[ωB97X-D3(BJ)] gaseous MoBr2(CO)3⁺, doublet, cation of: dibromotricarbonylmolybdenum: Hirshfeld charge q(Mo) = 0.51 e, Hirshfeld atomic charge of each Br = 0.02 e, lowest Hirshfeld charge on any carbonyl ligand = 0.14 e, Hirshfeld charge of the most positive CO ligand = 0.18 e, Mo Hirshfeld spin population = 0.71, Hirshfeld atomic spin population of each Br = 0.11
[ωB97X-D3(BJ)] gaseous MoCp(CO)3, name: tricarbonyl(cyclopentadienyl)molybdenum: Hirshfeld charge q(Mo) = 0.32 e, charge on the Cp moiety from Hirshfeld population analysis = -0.02 e, lowest Hirshfeld charge on any carbonyl ligand = -0.11 e, Hirshfeld charge of the most positive CO ligand = -0.10 e, Mo Hirshfeld spin population = 0.60, cyclopentadienyl ligand spin population from Hirshfeld analysis = 0.08
[ωB97X-D3(BJ)] gaseous MoSCl4⁺, doublet, rearranged, cation of: tetrachlorosulfidomolybdenum: Hirshfeld charge q(Mo) = 0.68 e, Hirshfeld charge q(S) = 0.14 e, minimum Hirshfeld charge on a single Cl atom = 0.02 e, most positive chlorine Hirshfeld atomic charge = 0.12 e, Mo Hirshfeld spin population = 0.77, S Hirshfeld spin population = -0.04
[ωB97X-D3(BJ)] gaseous MoHF⁺, quartet, cation of: fluorohydridomolybdenum: Hirshfeld charge q(Mo) = 1.21 e, Hirshfeld charge q(H) = -0.05 e, Hirshfeld charge q(F) = -0.16 e, Mo Hirshfeld spin population = 2.89, H Hirshfeld spin population = 0.00, F Hirshfeld spin population = 0.11
[ωB97X-D3(BJ)] gaseous Mo(CO)2(NH3), name: amminedicarbonylmolybdenum (remark: a ground state's spin is unsure): Hirshfeld charge q(Mo) = 0.39 e, net Hirshfeld charge of each carbonyl (CO) ligand = -0.32 e, Hirshfeld charge on the NH3 ligand = 0.25 e
[ωB97X-D3(BJ)] gaseous MoCl3(OMe), name: trichloro(methoxo)molybdenum: Hirshfeld charge q(Mo) = 0.69 e, minimum Hirshfeld charge on a single Cl atom = -0.20 e, most positive chlorine Hirshfeld atomic charge = -0.19 e, methoxo ligand charge (Hirshfeld) = -0.09 e, Mo Hirshfeld spin population = 1.55, minimum Hirshfeld atomic spin population ρ_s(Cl) = 0.10
[ωB97X-D3(BJ)] gaseous MoBr(CO)⁺, quintet, cation of: bromo(carbonyl)molybdenum: Hirshfeld charge q(Mo) = 0.81 e, Hirshfeld charge q(Br) = -0.04 e, Hirshfeld (stockholder) charge of bound CO = 0.22 e, Mo Hirshfeld spin population = 3.57, Br Hirshfeld spin population = 0.22, Hirshfeld spin population of the CO ligand = 0.21
[ωB97X-D3(BJ)] gaseous Mo(NCMe)2, name: bis(acetonitrile)molybdenum: Hirshfeld charge q(Mo) = -0.28 e, Hirshfeld charge on each acetonitrile ligand = 0.14 e, Mo Hirshfeld spin population = 3.58, Hirshfeld spin population on each acetonitrile ligand = 0.21
[ωB97X-D3(BJ)] gaseous Mo(NMe2)3⁺, triplet, cation of: tris(dimethylamido)molybdenum (remark: a ground state's spin is unsure): Hirshfeld charge q(Mo) = 0.77 e, lowest charge on any dimethylamino ligand from Hirshfeld population analysis = 0.06 e, highest charge on one dimethylamino ligand from Hirshfeld population analysis = 0.11 e, Mo Hirshfeld spin population = 1.85, minimum Hirshfeld-partitioned net spin population of an N(CH₃)₂ ligand = 0.03, highest Hirshfeld spin population of any NMe2 group = 0.06
[ωB97X-D3(BJ)] gaseous MoO(NMe2)⁺, triplet, cation of: (dimethylamido)oxomolybdenum: Hirshfeld charge q(Mo) = 1.06 e, Hirshfeld charge q(O) = -0.26 e, partial charge of the N(CH₃)₂ ligand by Hirshfeld partitioning = 0.20 e, Mo Hirshfeld spin population = 1.87, O Hirshfeld spin population = 0.01, sum of Hirshfeld atomic spin populations over the dimethylamido ligand = 0.12
[ωB97X-D3(BJ)] gaseous Mo(O2CH)3⁻, quintet, anion of: tris(formato)molybdenum: Hirshfeld charge q(Mo) = 0.52 e, least positive Hirshfeld charge on one formato ligand = -0.54 e, most positive Hirshfeld charge on one formato ligand = -0.43 e, Mo Hirshfeld spin population = 3.58, lowest Hirshfeld spin population on one formato ligand = 0.14, highest Hirshfeld spin population on one formato ligand = 0.15
[ωB97X-D3(BJ)] gaseous MoMe5, name: pentamethylmolybdenum: Hirshfeld charge q(Mo) = 0.69 e, least positive partial charge on a single methyl ligand from Hirshfeld population analysis = -0.15 e, most positive net charge on a single CH3 ligand from Hirshfeld population analysis = -0.11 e, Mo Hirshfeld spin population = 0.93, lowest methyl ligand spin population (Hirshfeld) = 0.00, highest spin population of a single coordinated methyl group from Hirshfeld analysis = 0.02
[ωB97X-D3(BJ)] gaseous MoI⁻, septet, anion of: molybdenum monoiodide: Hirshfeld charge q(Mo) = -0.45 e, Hirshfeld charge q(I) = -0.55 e, Mo Hirshfeld spin population = 5.81, I Hirshfeld spin population = 0.19
[ωB97X-D3(BJ)] gaseous Mo(OH)2⁺, quartet, cation of: dihydroxomolybdenum: Hirshfeld charge q(Mo) = 1.03 e, sum of the O and H Hirshfeld charges in each hydroxo ligand = -0.02 e, Mo Hirshfeld spin population = 2.95, Hirshfeld spin population ρ_s of each hydroxo group = 0.02
[ωB97X-D3(BJ)] gaseous MoF3Cl2⁻, triplet, anion of: dichlorotrifluoromolybdenum: Hirshfeld charge q(Mo) = 0.66 e, minimum Hirshfeld charge on a single F atom = -0.39 e, most positive fluorine Hirshfeld atomic charge = -0.28 e, minimum Hirshfeld charge on a single Cl atom = -0.43 e, most positive chlorine Hirshfeld atomic charge = -0.28 e, Mo Hirshfeld spin population = 1.64
[ωB97X-D3(BJ)] gaseous Mo(NtBu)2Me2, name: bis(tert-butylimido)dimethylmolybdenum: Hirshfeld charge q(Mo) = 0.73 e, Hirshfeld charge on each tert-butylimido ligand = -0.20 e, net Hirshfeld charge of each methyl (CH3) ligand = -0.16 e
[ωB97X-D3(BJ)] gaseous MoOCl(OiPr)⁺, doublet, cation of: chloro(isopropoxo)oxomolybdenum: Hirshfeld charge q(Mo) = 1.04 e, Hirshfeld charge q of the O atom bonded only to the central Mo = -0.21 e, Hirshfeld charge q(Cl) = -0.02 e, Hirshfeld partial charge of the isopropoxo ligand = 0.19 e, Mo Hirshfeld spin population = 0.92, Hirshfeld N_α − N_β for the terminal O on the central Mo = 0.01
[ωB97X-D3(BJ)] gaseous MoFCl2, name: dichlorofluoromolybdenum: Hirshfeld charge q(Mo) = 0.65 e, Hirshfeld charge q(F) = -0.25 e, Hirshfeld atomic charge of each Cl = -0.20 e, Mo Hirshfeld spin population = 2.70, F Hirshfeld spin population = 0.08, Hirshfeld atomic spin population of each Cl = 0.11
[ωB97X-D3(BJ)] gaseous MoO2ClBr⁺, doublet, cation of: bromochlorodioxomolybdenum: Hirshfeld charge q(Mo) = 0.97 e, minimum Hirshfeld charge on a single O atom = -0.21 e, most positive oxygen Hirshfeld atomic charge = -0.20 e, Hirshfeld charge q(Cl) = -0.02 e, Hirshfeld charge q(Br) = 0.47 e, Mo Hirshfeld spin population = -0.02
[ωB97X-D3(BJ)] gaseous MoCl4(NH2)⁺, singlet, cation of: amidotetrachloromolybdenum: Hirshfeld charge q(Mo) = 0.83 e, minimum Hirshfeld charge on a single Cl atom = 0.01 e, most positive chlorine Hirshfeld atomic charge = 0.04 e, net charge on the amido ligand from Hirshfeld population analysis = 0.08 e
[ωB97X-D3(BJ)] gaseous Mo(NtBu)2(NMe2)2⁻, doublet, anion of: bis(tert-butylimido)bis(dimethylamido)molybdenum: Hirshfeld charge q(Mo) = 0.71 e, least positive Hirshfeld charge on one tert-butylimido ligand = -0.51 e, most positive Hirshfeld charge on one tert-butylimido ligand = -0.47 e, Hirshfeld charge q(NMe2) of each dimethylamido ligand = -0.37 e, Mo Hirshfeld spin population = 0.77, Hirshfeld spin population on each tert-butylimido ligand = 0.03
[ωB97X-D3(BJ)] gaseous MoO2Cl2(OH2)⁻, doublet, in loosely held pieces, anion of: aquadichlorodioxomolybdenum: Hirshfeld charge q(Mo) = 0.66 e, Hirshfeld atomic charge of each Cl = -0.35 e, Mo Hirshfeld spin population = 0.78, Hirshfeld atomic spin population of each Cl = 0.08
[ωB97X-D3(BJ)] gaseous MoF4⁻, quartet, anion of: molybdenum tetrafluoride: Hirshfeld charge q(Mo) = 0.55 e, Hirshfeld atomic charge of each F = -0.39 e, Mo Hirshfeld spin population = 2.71, Hirshfeld atomic spin population of each F = 0.07
[ωB97X-D3(BJ)] gaseous MoCl4I⁺, singlet, cation of: tetrachloroiodomolybdenum (remark: a ground state's spin is unsure): Hirshfeld charge q(Mo) = 0.70 e, Hirshfeld atomic charge of each Cl = 0.00 e, Hirshfeld charge q(I) = 0.31 e
[ωB97X-D3(BJ)] gaseous MoSCl, name: chlorosulfidomolybdenum: Hirshfeld charge q(Mo) = 0.49 e, Hirshfeld charge q(S) = -0.24 e, Hirshfeld charge q(Cl) = -0.24 e, Mo Hirshfeld spin population = 3.05, S Hirshfeld spin population = -0.13, Cl Hirshfeld spin population = 0.07
[ωB97X-D3(BJ)] gaseous Mo(NtBu)2Cl2⁻, doublet, anion of: bis(tert-butylimido)dichloromolybdenum: Hirshfeld charge q(Mo) = 0.57 e, least positive Hirshfeld charge on one tert-butylimido ligand = -0.41 e, most positive Hirshfeld charge on one tert-butylimido ligand = -0.36 e, Hirshfeld atomic charge of each Cl = -0.40 e, Mo Hirshfeld spin population = 0.83, lowest Hirshfeld spin population on one tert-butylimido ligand = 0.00
[ωB97X-D3(BJ)] gaseous MoS⁺, quartet, cation of: molybdenum monosulfide: Hirshfeld charge q(Mo) = 0.91 e, Hirshfeld charge q(S) = 0.09 e, Mo Hirshfeld spin population = 3.35, S Hirshfeld spin population = -0.35
[ωB97X-D3(BJ)] gaseous MoCl2Br⁻, quintet, anion of: bromodichloromolybdenum: Hirshfeld charge q(Mo) = 0.27 e, minimum Hirshfeld charge on a single Cl atom = -0.43 e, most positive chlorine Hirshfeld atomic charge = -0.40 e, Hirshfeld charge q(Br) = -0.44 e, Mo Hirshfeld spin population = 3.57, minimum Hirshfeld atomic spin population ρ_s(Cl) = 0.14
[ωB97X-D3(BJ)] gaseous MoO(OMe)2⁺, doublet, cation of: dimethoxooxomolybdenum: Hirshfeld charge q(Mo) = 1.12 e, Hirshfeld charge q of the O atom bonded only to the central Mo = -0.24 e, partial charge on each coordinated methoxy group in the Hirshfeld scheme = 0.06 e, Mo Hirshfeld spin population = 0.94, Hirshfeld N_α − N_β for the terminal O on the central Mo = 0.02, Hirshfeld spin population per methoxide ligand = 0.02
[ωB97X-D3(BJ)] gaseous MoO2ClI⁺, doublet, cation of: chloroiododioxomolybdenum: Hirshfeld charge q(Mo) = 0.92 e, Hirshfeld atomic charge of each O = -0.22 e, Hirshfeld charge q(Cl) = -0.03 e, Hirshfeld charge q(I) = 0.55 e, Mo Hirshfeld spin population = -0.01, Hirshfeld atomic spin population of each O = 0.04
[ωB97X-D3(BJ)] gaseous Mo(MeCp)2⁻, doublet, anion of: bis(methylcyclopentadienyl)molybdenum: Hirshfeld charge q(Mo) = 0.30 e, Hirshfeld charge on each methylcyclopentadienyl ligand = -0.65 e, Mo Hirshfeld spin population = 0.84, Hirshfeld spin population on each methylcyclopentadienyl ligand = 0.08
[ωB97X-D3(BJ)] gaseous Mo(Me-amd)⁻, septet, anion of: (N,N'-dimethylacetamidinato)molybdenum (remark: a ground state's spin is unsure): Hirshfeld charge q(Mo) = -0.47 e, Hirshfeld charge on the N,N'-dimethylacetamidinato ligand = -0.52 e, Mo Hirshfeld spin population = 5.70, Hirshfeld spin population on the N,N'-dimethylacetamidinato ligand = 0.30